DFT results

At the MACE-MPA-0 (machine-learned potential) level, CdZnGeO4 (Cm, #8) shows an incompressibility of 136 GPa.
At the PET-MAD-S 1.6 (machine-learned potential) level, Ca4ZnCu5Al2 (Amm2, #38) shows an incompressibility of 58 GPa.